Simulation summary

Pb2SnS2Te (#164), at 4 GPa; LDA; volume: 24.9 A^3/atom
Ag2InGaSe2Te2 (#5); PBEsol; volume: 28.5 A^3/atom